Calculated properties

At the r²SCAN level, Na₄MoN₂O₂ [P1̄] shows a formation energy of -1.3 eV per atom.
According to GGA-PBEsol, HfZr₂Rh₃ [Immm] has a formation energy of -0.8 eV per atom.
At the N12 level, PdZn5 [Cmmm] (remark: doubtful: it includes the strain energy of another functional's geometry) shows a formation energy of -0.2 eV per atom.
At the SCAN+rVV10 level, Sc₂Te₃ [R3̄] shows a formation energy of -1.4 eV per atom.
At the rVV10 level, Mg5AuZn2 [I4/mcm] (remark: doubtful: it includes the strain energy of another functional's geometry) shows a formation energy of -0.2 eV per atom.
At the GGA-PBEsol level, MnFePtAl₃ [I4/mmm] shows a formation energy of -0.5 eV per atom.
According to MACE-MPA-0+D3(BJ) (machine-learned potential), a sheet of ordered In₀.₈₇₅Ga₀.₁₂₅Se [Cm] (1 layer) has a formation energy of -0.5 eV per atom.
According to GGA-PBEsol, Ag₃PO₃ [R3c] has a formation energy of -0.8 eV per atom.